Compound, Space group, System, Theory, Remark, Highest optical phonon frequency at Γ [cm^-1]
tetragonal KGaSiS4, "I-4, #82", -, DFT (r2SCAN), without LO-TO splitting, 508
rhombohedral Mn2GaB6, "R-3m, #166", -, hybrid DFT (HSE06), without LO-TO splitting, 878
rhombohedral InAl4P3As2, "R3m, #160", at 1.5 GPa, DFT (r2SCAN), without LO-TO splitting, 473
SrZrN2, P4/nmm, on the lattice of SrTiN2, PET-OMat-S (machine-learned potential), without LO-TO splitting, 829